Calculated properties

Q: What does r2SCAN+rVV10 give for the reaction Ir(MeCp)(chd) → Ir(chd)* + MeCp* (Ir(MeCp)(chd) = (1,3-cyclohexadiene)(methylcyclopentadienyl)iridium) on bare (111) face of copper (0.88 nm² cell) (remark: this method missed its lab check on barriers)?
A: The activation barrier relative to the adsorbed state is 0.89 eV and the energy of the transition state with respect to the separated reactants is -0.03 eV.

Q: What does r2SCAN+rVV10 give for the reaction WCl4* + H2 → WHCl3* + HCl on product surface of O-H* + WCl5 → O-WCl4* + HCl on methylated amorphous SiO2 (a model for SiOCH with 2.8 Si-CH3 and 1.4 OH per square nanometer) (1.45 nm² cell) (remark: not checked against measurements; one patch of a glass that a learned potential made; the reference surface relaxed to a lower form; the slab may have a lower form)?
A: The activation barrier relative to the adsorbed state is 0.94 eV, the energy of the transition state with respect to the separated reactants is 0.92 eV, the ΔE, separated reactants → adsorbed products is 0.65 eV, the net reaction energy with reactants and products at infinite separation is 1.02 eV and the desorption energy of the gaseous by-product is 0.36 eV.

Q: What does rev-vdW-DF2//r2SCAN+rVV10 give for the reaction C5H10F3OSi* + H* → C5H11F3OSi at a full inhibitor layer of (dimethylamino)dimethyl(3,3,3-trifluoropropyl)silane (bound by SiMe2(C2H4CF3)(NMe2) + H* → SiC5H10F3* + C2H7N; 1.7 per nm²) on a-HfO2 with a surface OH coverage of 6.7 per nm² (1.19 nm² cell) (remark: r2SCAN+rVV10 missed its lab check on layers' densities and losses; one patch of a glass that a learned potential made)?
A: The activation energy is 0.70 eV, the reaction energy to the adsorbed products is 0.65 eV, the energy change of reaction, with the gaseous product released from the surface is 2.02 eV and the desorption energy of the gaseous by-product is 1.37 eV.

Task: estimate the r2SCAN+rVV10 result for the reaction [C4H9S]* + Y(MeCp)3 → MeCp* + [C4H9S]Y(MeCp)2 (Y(MeCp)3 = tris(methylcyclopentadienyl)yttrium) at a full inhibitor layer of butanethiol (bound by BuSH → C4H9S* + ½ H2; 5.6 per nm²), less one molecule per cell, on bare TiN(100) surface (1.78 nm² cell) (remark: not checked against measurements; from a constrained structure, not a true saddle; its electronic state is in doubt; the reference layer relaxed to a lower form).
Answer: activation barrier relative to the adsorbed state 4.34 eV

Task: estimate the optB88-vdW//r2SCAN+rVV10 result for the reaction C4H11OSi* → CH3* + C3H8OSi* at a full inhibitor layer of methoxytrimethylsilane (bound by SiMe3(OMe) → SiC4H11O* + ½ H2; 2.6 per nm²) on bare (110) face of molybdenum (1.54 nm² cell) (remark: r2SCAN+rVV10 missed its lab check on layers' densities and losses; a higher saddle may lie on the way; other bonds change too).
Answer: activation energy 0.93 eV

Task: estimate the r2SCAN+rVV10 result for the reaction MoO2Br* + H2 → MoHO2* + HBr on a-Al2O3 (7.2 OH/nm²) bearing O-MoO2Br* from O-H* + MoO2Br2 → O-MoO2Br* + HBr (1.11 nm² cell) (remark: not checked against measurements; one patch of a glass that a learned potential made; the slab has a lower form).
Answer: activation barrier relative to the adsorbed state 1.68 eV, energy of the transition state with respect to the separated reactants 1.56 eV, ΔE, separated reactants → adsorbed products 1.16 eV, net reaction energy with reactants and products at infinite separation 1.48 eV and desorption energy of the gaseous by-product 0.32 eV

Q: What does HSE06-D3(BJ)//r2SCAN+rVV10 give for the reaction Co(C5H5)* + H2 → CoH* + CpH on amorphous Si3N4 with 4.3 NH2 and 4.3 NH per nm², carrying the product of N-H* + CoCp2 → N-Co(C5H5)* + CpH (1.16 nm² cell) (remark: not checked against measurements; a bond of the adsorbed molecule is much longer than in the gas; includes a rearrangement of the surface; its edge-sharing tetrahedra may be unusually reactive; one patch of a glass that a learned potential made; the precursor's own reaction is doubtful; the reference surface relaxed to a lower form; the slab has a lower form)?
A: The activation barrier relative to the adsorbed state is 0.90 eV.

Task: estimate the HSE06-D3(BJ)//r2SCAN+rVV10 result for the reaction PH2(tBu) → PH(tBu)* + H* (PH2(tBu) = (tert-butyl)phosphine) on Ge(100)-(2×1), with one H on each dimer atom (1.28 nm² cell) (remark: r2SCAN+rVV10 missed its lab check on barriers).
Answer: activation barrier relative to the adsorbed state 1.08 eV and energy of the transition state with respect to the separated reactants 0.61 eV

Task: estimate the r2SCAN+rVV10 result for the reaction MoOCl(μ-O)* + H2 → MoHCl(OH)(μ-O)* on Si(100)-(2×1), with one H on each dimer atom, carrying the product of Si-H* + MoO2Cl2 → Si-MoO2Cl* + HCl (with one of its O inserted into a bond of the surface) (1.18 nm² cell) (remark: not checked against measurements; a barrierless path may exist; a spin crossing wasn't calculated; its electronic state is in doubt; the path was followed in a higher electronic state; the precursor's own reaction is doubtful).
Answer: activation barrier relative to the adsorbed state 1.11 eV and max ΔE‡ from a minimum on the path 1.77 eV

Task: estimate the r2SCAN+rVV10 result for the reaction Ru(C5H5)* + H2 → RuH* + CpH on amorphous WO3 with 4.1 OH per nm² (a model of tungsten's native oxide), carrying the product of O-H* + RuCp2 → O-Ru(C5H5)* + CpH (1.46 nm² cell) (remark: not checked against measurements; one patch of a glass that a learned potential made; the precursor's own reaction is doubtful).
Answer: activation barrier relative to the adsorbed state 1.09 eV, energy of the transition state with respect to the separated reactants 1.01 eV, ΔE, separated reactants → adsorbed products 0.07 eV, net reaction energy with reactants and products at infinite separation 3.52 eV and desorption energy of the gaseous by-product 3.45 eV

Task: estimate the optB88-vdW//r2SCAN+rVV10 result for the reaction O-H* + Ru(EtCp)(dmpd) → O-Ru(EtCp)* + Hdmpd (Ru(EtCp)(dmpd) = (2,4-dimethylpentadienyl)(ethylcyclopentadienyl)ruthenium) on amorphous MoO3 with 4.1 OH/nm² (model of the native oxide on Mo) (1.46 nm² cell) (remark: r2SCAN+rVV10 missed its lab check on barriers; an electron probably moves on adsorption; from a constrained structure, not a true saddle; its electronic state is in doubt; one patch of a glass that a learned potential made; the adsorbed molecule is an ion).
Answer: activation barrier relative to the adsorbed state 0.92 eV

Q: What does RPBE//r2SCAN+rVV10 give for the reaction C5H4N* + H2O → pyridine + OH* at a full inhibitor layer of pyridine (bound by pyridine → C5H4N* + ½ H2; 4.2 per nm²) on bare (111) face of platinum (1.67 nm² cell) (remark: r2SCAN+rVV10 missed its lab check on layers' densities and losses)?
A: The activation barrier relative to the adsorbed state is 2.25 eV, the energy of the transition state with respect to the separated reactants is 2.29 eV, the ΔE, separated reactants → adsorbed products is 1.60 eV, the net reaction energy with reactants and products at infinite separation is 0.40 eV and the desorption energy of the gaseous by-product is -1.20 eV.

Task: estimate the r2SCAN+rVV10 result for the reaction RuCpEt(CO)2 → Ru(C5H5)(CO)2* + Et* (RuCpEt(CO)2 = dicarbonyl(cyclopentadienyl)(ethyl)ruthenium) on model of the native oxide film on cobalt, wurtzite CoO(0001) with bridging OH at a surface density of 5.7 nm⁻² (1.40 nm² cell) (remark: this method missed its lab check on barriers; a lower path may exist; the saddle may be that of another motion).
Answer: activation barrier relative to the adsorbed state 1.76 eV and energy of the transition state with respect to the separated reactants 0.89 eV

Q: What does optB88-vdW//r2SCAN+rVV10 give for the reaction MoOCl3* + H2 → MoHOCl2* + HCl on a-Ta2O5 (4.7 OH/nm²) bearing O-MoOCl3* from O-H* + MoOCl4 → O-MoOCl3* + HCl (1.27 nm² cell) (remark: not checked against measurements; a lower path may exist; one patch of a glass that a learned potential made; the precursor's own reaction is doubtful; the slab has a lower form)?
A: The activation barrier relative to the adsorbed state is 1.10 eV and the energy of the transition state with respect to the separated reactants is 1.00 eV.

Q: What does rev-vdW-DF2//r2SCAN+rVV10 give for the reaction Co(C5H5)* + H2 → CoH* + CpH on Cu2O(100) with 5.6 bridging OH per nm² (a model of copper's native oxide), carrying the product of O-H* + CoCp2 → O-Co(C5H5)* + CpH (1.43 nm² cell) (remark: not checked against measurements; a bond of the adsorbed molecule is much longer than in the gas; a spin crossing wasn't calculated; the precursor's own reaction is doubtful)?
A: The activation barrier relative to the adsorbed state is 0.59 eV.

Task: estimate the rev-vdW-DF2//r2SCAN+rVV10 result for the reaction Ru(dmbd)(CO)3 → RuC9H10O3* (in which the surface's O-H bond parts; Ru(dmbd)(CO)3 = tricarbonyl(2,3-dimethylbutadiene)ruthenium) on hexagonal La2O3(0001) surface with a hydroxyl density of 10.0 OH/nm² (1.20 nm² cell) (remark: r2SCAN+rVV10 missed its lab check on barriers; the slab has a lower form; the surface has many forms, and lower ones may exist).
Answer: activation barrier relative to the adsorbed state 0.56 eV and energy of the transition state with respect to the separated reactants -0.08 eV

Q: What does r2SCAN+rVV10 give for the reaction N-H* + RuCp2 → N-Ru(C5H5)* + CpH (RuCp2 = bis(cyclopentadienyl)ruthenium) on amorphous Si2N2O with 1.7 NH2, 3.4 OH and 3.4 NH per nm² (1.18 nm² cell) (remark: this method missed its lab check on barriers; its edge-sharing tetrahedra may be unusually reactive; one patch of a glass that a learned potential made; the slab has a lower form)?
A: The activation barrier relative to the adsorbed state is 2.40 eV and the energy of the transition state with respect to the separated reactants is 1.59 eV.

Task: estimate the r2SCAN+rVV10 result for the reaction [C6H5N]H* + Mo(NMe2)4 → [C6H5N]Mo(NMe2)3* + HNMe2 (Mo(NMe2)4 = tetrakis(dimethylamido)molybdenum) at a full inhibitor layer of aniline (bound by aniline → C6H6N* + ½ H2; 2.7 per nm²), less one molecule per cell, on bare (110) face of tungsten (1.48 nm² cell) (remark: not checked against measurements; its electronic state is in doubt).
Answer: activation barrier relative to the adsorbed state 1.01 eV

Task: estimate the rev-vdW-DF2//r2SCAN+rVV10 result for the reaction Si(nPr)(OMe)3 → C6H15O3Si* + H* (by C-H scission, on the surface's metal atoms; Si(nPr)(OMe)3 = trimethoxy(propyl)silane) on clean distorted cubic-phase TaN(100) (1.54 nm² cell) (remark: r2SCAN+rVV10 missed its lab check on barriers; a structure isn't fully relaxed; its electronic state is in doubt; the ideal slab's distortion is peculiar to this cell).
Answer: activation barrier relative to the adsorbed state 1.24 eV and energy of the transition state with respect to the separated reactants -1.57 eV

Q: What does r2SCAN+rVV10 give for the reaction O-H* + HfCpCl3 → O-Hf(C5H5)Cl2* + HCl (HfCpCl3 = trichloro(cyclopentadienyl)hafnium) on non-crystalline RuO2 skin on Ru(0001) carrying 3.8 OH groups per nm² (native oxide of ruthenium, modelled) (1.57 nm² cell) (remark: this method missed its lab check on barriers; a higher saddle may lie on the way; a structure isn't fully relaxed; includes a change of the surface's moments; one patch of a glass that a learned potential made; other bonds change too)?
A: The activation barrier relative to the adsorbed state is 1.76 eV.

Task: estimate the rev-vdW-DF2//r2SCAN+rVV10 result for the reaction O-H* + Ru(EtCp)(dmpd) → O-Ru(dmpd)* + EtCpH (Ru(EtCp)(dmpd) = (2,4-dimethylpentadienyl)(ethylcyclopentadienyl)ruthenium) on hydroxylated m-ZrO2(-111) slab carrying 4.5 bridging OH per nm² (1.33 nm² cell) (remark: r2SCAN+rVV10 missed its lab check on barriers; crowded by its periodic images).
Answer: activation barrier relative to the adsorbed state 1.67 eV and energy of the transition state with respect to the separated reactants 0.82 eV

Task: estimate the r2SCAN+rVV10 result for the reaction Rh(acac)3 → C15H20O6Rh* + H* (by C-H scission; Rh(acac)3 = tris(acetylacetonato)rhodium) on bare (0001) face of ruthenium (1.57 nm² cell) (remark: this method missed its lab check on barriers; crowded by its periodic images; the adsorbed molecule has a nearly broken bond).
Answer: activation barrier relative to the adsorbed state 1.07 eV